First-principles data

When Vac_{S}^0 (site 1 of 2) in Cd2OS [Cm] (32-atom simulation cell, with respect to the elemental phases) is calculated with DFT (r2SCAN), the defect formation enthalpy ΔHf is 2.49 eV.